r2SCAN predicts that a (001) slab of AgCu2SbS4 (I-42m) (terminated by half a layer of Cu, with 2 S beneath) has a displacement of surface copper atoms away from the middle of the slab of -1.10 Å.